Formula; Symmetry; Case; Method; Remark; ¹⁷O C_Q [MHz]; Integrated spin magnetization in the atom's Voronoi volume [electrons]
beta-Ga2O3; C2/m; N on O's site next to a vacancy of O, charge 0, spin 1/2, on the O site with 3 Ga at a mean 1.91 Å and the O site with 4 Ga at a mean 2.01 Å, about Cs symmetry, nucleus: O with 3 Ga at 1.84 to 1.95 Å, 1.85 Å from the atom with the most spin, mean of 2 alike; r2SCAN on HSE06 geometries; this charge is never the stable one; 6.55; 0.063